## monoclinic ordered Hf$_{0.5}$Ti$_{0.5}$SSe (P2/m, no. 10)
PBE+D3(BJ) results
formation energy: -1.38 eV per atom

## 1T-chromium ditelluride, ultrathin sheet, layer count 1
PBE results
net magnetic moment: 0.81 μB per atom

## monoclinic W$_2$MoSi$_6$(100) surface (C2/m, no. 12), film thickness 17.6 Å
PBE results
remark: doubtful: it includes the strain energy of another functional's geometry
surface energy: 2.43 J/m²

## hexagonal CdZn$_5$ (P$\bar{6}$m2, no. 187), neutral Zn vacancy defect (site 2 of 3), supercell of 24 atoms, under cadmium-rich conditions
r²SCAN results
formation energy: 0.21 eV